compound & space group & system & method & result \\
\hline
orthorhombic SnSi$_4$C & Imm2, no. 44 & neutral Si on the C site, 30 atoms/cell & PBEsol & near-Fermi-level density of states (DOS, window half-width ≈ 0.4 eV) 0.238 states/eV per atom \\
hexagonal TaW$_3$S$_2$Se$_6$ & P$\bar{6}$m2, no. 187 & Sb substituting for Se (site 1 of 3), site fraction 1/18 & GFN1-xTB (tight binding) & near-Fermi-level density of states (DOS, window half-width ≈ 0.4 eV) 0.239 states/eV per atom \\
orthorhombic Pt$_7$Ag$_5$ & Pmm2, no. 25 & Au substituting for Pt (site 1 of 5), site fraction 1/21 & PBEsol & near-Fermi-level density of states (DOS, window half-width ≈ 0.4 eV) 0.724 states/eV per atom \\
LaSc3Al8 & P3m1 & neutral Sc vacancy (next to 12 Al, 1 La and 3 Sc), 36-atom cell & PBEsol & near-Fermi-level density of states (DOS, window half-width ≈ 0.4 eV) 0.587 states/eV per atom \\
LaScRhSi2 & I-4m2 & neutral Rh vacancy, 25-atom cell & AM05 & near-Fermi-level density of states (DOS, window half-width ≈ 0.4 eV) 0.461 states/eV per atom \\
triclinic Cd$_2$SnPbAs$_2$Sb$_2$ & P1, no. 1 & - & LDA & near-Fermi-level density of states (DOS, window half-width ≈ 0.4 eV) 0.150 states/eV per atom \\
tetragonal YZrSb & I4/mmm, no. 139 & - & HSE03 & near-Fermi-level density of states (DOS, window half-width ≈ 0.4 eV) 0.852 states/eV per atom \\
orthorhombic Fe$_5$Co$_6$Al & Immm, no. 71 & - & r2SCAN & near-Fermi-level density of states (DOS, window half-width ≈ 0.4 eV) 0.273 states/eV per atom; spin polarisation in the vicinity of the Fermi level 6.10 %; largest local magnetic moment (spin contribution) 3.104 μB \\
orthorhombic LaInAl & Pnma, no. 62 & neutral Al vacancy defect, 24 atoms/cell & r2SCAN & near-Fermi-level density of states (DOS, window half-width ≈ 0.4 eV) 0.674 states/eV per atom \\
trigonal Y$_3$RhPd$_2$Sn$_3$ & P31m, no. 157 & - & HSEsol & near-Fermi-level density of states (DOS, window half-width ≈ 0.4 eV) 0.293 states/eV per atom \\
Ni2Ge & P-62m & - & PBEsol & near-Fermi-level density of states (DOS, window half-width ≈ 0.4 eV) 0.501 states/eV per atom \\
tetragonal Ir$_2$Ni$_3$Cu$_3$Al$_8$ & P4mm, no. 99 & neutral Ir vacancy defect (8-fold site), 32 atoms/cell & r²SCAN+SOC & near-Fermi-level density of states (DOS, window half-width ≈ 0.4 eV) 0.298 states/eV per atom \\
rhombohedral GdNiAl$_4$Ge$_2$ & R$\bar{3}$m, no. 166 & Si substituting for Ge, site fraction 1/8 & HSE06 & near-Fermi-level density of states (DOS, window half-width ≈ 0.4 eV) 0.185 states/eV per atom; net spin magnetic moment per cell 28.03 μB; largest local magnetic moment (spin contribution) 7.090 μB \\
hexagonal Ta$_4$NbVN$_6$ & P$\bar{6}$, no. 174 & - & optB86b-vdW & near-Fermi-level density of states (DOS, window half-width ≈ 0.4 eV) 0.183 states/eV per atom \\
tetragonal PtNi$_3$Al$_4$ & I4/mmm, no. 139 & neutral Pt vacancy defect, 32 atoms/cell & r2SCAN & near-Fermi-level density of states (DOS, window half-width ≈ 0.4 eV) 0.422 states/eV per atom \\
monoclinic Co$_5$Ag$_3$ & P2/m, no. 10 & neutral Co vacancy defect (site 2 of 3), 32 atoms/cell & r2SCAN & near-Fermi-level density of states (DOS, window half-width ≈ 0.4 eV) 0.735 states/eV per atom; spin polarisation in the vicinity of the Fermi level -65.25 %; net spin magnetic moment per cell 34.91 μB; largest local magnetic moment (spin contribution) 1.993 μB \\